[DFT-PBEsol] C3NNb6 [No. 146], neutral missing Nb atom (site 1 of 2), periodic cell with 40 atoms: DOS within ~0.4 eV of EF = 0.452 states/eV per atom
[DFT-r2SCAN] Ga7AsSb6 [Imm2], neutral As-on-Sb antisite (site 2 of 3), 28-atom cell: mean outward NN displacement Δr around the defect = -0.137 Å, maximum atomic displacement in the host lattice = 0.153 Å
[DFT-PBEsol] (010)-oriented C3Ti2V2 surface [No. 12], 6.0 Å thin film: E_surf = 3.7 J/m2
[DFT-PBEsol] Ti3NbRu4 [P4/mmm]: DOS within ~0.4 eV of EF = 0.597 states/eV per atom
[DFT-HSE06] ordered Sn0.5Ge0.5 [No. 8], neutral missing Ge atom (next to 1 Ge and 3 Sn), 36-atom supercell, Sn-rich conditions (remark: doubtful: it includes the strain energy of another functional's geometry): formation energy = 2.3 eV
[AM05] Nb2AsP [C2], neutral Nb vacancy (site 2 of 4), 36-atom cell, from the pure elements (remark: doubtful: it includes the strain energy of another functional's geometry): formation energy = 4.5 eV
[MACE-MPA-0 (machine-learned potential)] Cu2MgSe4Si [No. 31], substitutional Sb on the Se site (site 1 of 3), 1 out of 16: ΔE_sub = 1.6 eV
[DFT-PBEsol] (11-20)-oriented BGaP2 surface [No. 156], 5.2 Å thin film: valence band maximum below the vacuum level = 5.2 eV